When SrNi2Sn2 (P4/nmm) is calculated with DFT-r2SCAN, the bulk resistivity times mean free path along the axis where the product is largest is 31.0 ×10⁻¹⁶ Ω m².
When rhombohedral Nb3Ga2S6 (R32, No. 155) is calculated with r2SCAN+rVV10, the nearest-neighbour bond length d(Nb–S) is 2.48 angstrom and the nearest-neighbour bond length d(Ga–S) is 2.63 angstrom.
When Pu2Pt2Sn (P4/mbm) is calculated with DFT-r2SCAN, the Pt–Pt nearest-neighbor distance is 2.82 angstrom, the nearest-neighbour bond length d(Pu–Pt) is 2.86 angstrom and the nearest-neighbour bond length d(Pt–Sn) is 3.05 angstrom.
When tetragonal CuZrSi2 (I4/mmm, No. 139) is calculated with DFT-r2SCAN, the reflectivity at 450 nm is 54 %, the reflectivity at 550 nm is 51 %, the reflectivity at 633 nm is 54 % and the reflectivity at 650 nm is 54 %.
We ran DFT-HSE06 on trigonal Ru2InBa3O9 (P-3m1, No. 164) and found that its computed energy band gap is 0.0 eV.
When orthorhombic InRaP (Pnma, No. 62) is calculated with r2SCAN+rVV10, the solar-weighted absorptance of an optically thick sample is 61 %, the fraction of daylight transmitted by a 10-nm-thick film is 30 %, the energy width ΔE of the hyperbolic window is 0.00 eV and the average interband ε₂ between 800 and 2500 nm is 7.1.
When orthorhombic UNiKTe3 (Cmcm, No. 63) is calculated with r2SCAN+rVV10, the Ni-3d N(EF) per eV per Ni atom is 0.60, the U-6d N(EF) per eV per U atom is 0.11, the U-5f N(EF) per eV per U atom is 0.74, the Te-5s N(EF) per eV per Te atom is 0.003 and the Te-5p N(EF) per eV per Te atom is 0.11.
We ran DFT-r2SCAN on rhombohedral AlLu3O6 (R-3, No. 148) and found that its mh (∥ ab) is 3.4 m₀ and its effective mass of holes in the c direction is 2.4 m₀.
When K7LiSi8 (Pa-3) is calculated with r2SCAN shifted to the HSE06 gap, the optical absorption coefficient for vertical transitions at a wavelength of 589 nm is 0.00 per μm and the maximum theoretical PV efficiency for a 0.5-micrometer-thick absorber (direct absorption only) is 14.9 %.
We ran DFT-r2SCAN on orthorhombic SnInCa4N2 (Amm2, No. 38) and found that its E_form is -0.9 eV atom⁻¹.
When tetragonal PtNi2Sb (P4/mmm, No. 123) is calculated with DFT-r2SCAN, the bulk resistivity times mean free path along the axis where the product is largest is 36.7 ×10⁻¹⁶ Ω m².
When trigonal PaFr2F6 (P-3m1, No. 164) is calculated with DFT-r2SCAN, the atomic volume is 22 Å^3/atom.
When Cs2KLaF6 (P21/c) is calculated with DFT-r2SCAN, the electron density-of-states effective mass is 0.50 m₀, the Nc at 300 K is 8.9e+18 cm⁻³, the energy separation to the next conduction band is 0.43 eV, the mh* is 8.5 m₀, the m*_DOS,h is 19 m₀ and the effective density of states at the valence band edge at 300 K is 2e+21 cm⁻³.
We ran DFT-r2SCAN on tetragonal Au2YSi2 (P4/nmm, No. 129) and found that its real part of the dielectric function at 633 nm is 9.2 and its Im(ε) at 633 nm is 26.
We ran DFT-r2SCAN on rhombohedral AuPd8Y3 (R3m, No. 160) and found that its reflectivity at 450 nm is 57 %, its reflectivity at 550 nm is 56 %, its reflectivity at 633 nm is 52 % and its reflectivity at 650 nm is 52 %.
When KFeH4P4O14 (P-1) is calculated with DFT-HSE06, the largest magnitude of the magnetisation integrated over one Fe-centred atomic sphere is 4.12 μ_B.